rev-vdW-DF2 gives the band of the O-H stretch of hydrogen-bonded OH bonded to Si (2 modes per cell) at the reacting site before the step B-O-H* + HfCl4 → B-O-HfCl3* + HCl (earlier: BCl3 binds at O-H and loses Cl as HCl, then H2O replaces the grafted group's Cl with OH, releasing HCl (twice)) on hydroxylated α-cristobalite SiO2(101) (single silanols, 4.9 OH/nm²) (in-plane cell area of 1.6 nm²) (remark: not checked against measurements) an infrared intensity I_⊥ (per cell, field perpendicular to the surface plane) of 160 km/mol.